We ran HSE06@PBE on the (0001) surface of β-Ge3N4 in P63/m (4.7 Å film) and found that its VBM depth below vacuum is 6.93 eV. We ran optB88-vdW on a free-standing 2D crystal of SnSb2S2Te2 in R3m, rhombohedral (2 monolayers) (remark: doubtful) and found that its VBM depth below vacuum is 3.60 eV. We ran SCAN on the (11-20) surface of CdSiN2 in R3m, rhombohedral (thickness t = 9.4 Å) and found that its VBM depth below vacuum is 5.15 eV. We ran PBE+D3(BJ) on the (110) surface of InN in F-43m, cubic (thickness t = 8.8 Å) and found that its VBM depth below vacuum is 5.19 eV. We ran PBEsol on the (100) surface of GeSc2Te4 in I-4m2 (8.9 Å film) and found that its VBM depth below vacuum is 4.85 eV. We ran r2SCAN+D4 on a (100) film of In2NP (about 8 Å thick (on the ordered crystal's own axes)) and found that its VBM depth below vacuum is 5.47 eV. We ran PBE on the (100) surface of orthorhombic ZnSiN2 in Pna21 (5.2 Å film) and found that its VBM depth below vacuum is 5.50 eV. When a free-standing 2D crystal of NiPO3 in C2/m, monoclinic (2 monolayers) is calculated with rev-vdW-DF2 (remark: not the ground state), the VBM depth below vacuum is 7.29 eV. We ran PBE on the (100) surface of Zr4CAs4 in I4/mmm, tetragonal (thickness t = 9.3 Å) and found that its VBM depth below vacuum is 4.41 eV. We ran HSE06 on the (10-10) surface of hexagonal-diamond Ge in P63/mmc (13.9 Å film, hydrogen-capped) and found that its VBM depth below vacuum is 4.60 eV. When a (10-10) film of LiCl (about 14 Å thick, with F for the outermost Cl) is calculated with revPBE+D3(BJ), the VBM depth below vacuum is 6.69 eV. We ran HSE06@PBE on a (10-10) film of SiO2 (about 7 Å thick) and found that its VBM depth below vacuum is 8.73 eV.